Calculated properties

bare monoclinic HfO2(001), Cl atom (in ClF; bonded to F, and to O of the surface) of reacted ClF3 (split into ClF (on O) and 2 × F (on Hf)), coverage 0.95 per nm² by r²SCAN on r²SCAN+rVV10 geometries (remark: the surface is metastable, as it has a lower form; other products may be lower; less sure, as electrons probably drifted into a level that the hole pulls down) -> Bader charge of Cl with the core hole (hole charge included) 1.05 e, gain in QTAIM electron population of the adsorbate due to the core hole (exaggerates the charge transfer) 0.88
ZrO$_{2}$($\bar{1}$11) (monoclinic, clean surface), Cl atom (in Cl5W; bonded to W; Cl-W 2.27 Å; one of 2 alike) of reacted WCl6 (split into Cl5W (on O and Zr) and Cl (on Zr)), coverage 0.75 × 10¹⁴ cm⁻² by r²SCAN on r²SCAN+rVV10 geometries (remark: other products may be lower; less sure, as electrons probably drifted into a level that the hole pulls down) -> Bader charge of Cl with the core hole (hole charge included) 0.11 e, gain in QTAIM electron population of the adsorbate due to the core hole (exaggerates the charge transfer) 0.25
AlN(0001) surface with three F atoms per four surface Al atoms, Cl atom (bonded to Zr; one of 2 alike) of intact adsorbed ZrCl4, coverage 1.00 × 10¹⁴ cm⁻² by r²SCAN on r²SCAN+rVV10 geometries (remark: the slab has an unscreened polarization field; a bond of the surface opens) -> Bader atomic charge q(Cl) in the electronic ground state -0.52 e, Bader charge of Cl with the core hole (hole charge included) 0.14 e, gain in QTAIM electron population of the adsorbate due to the core hole (exaggerates the charge transfer) 0.14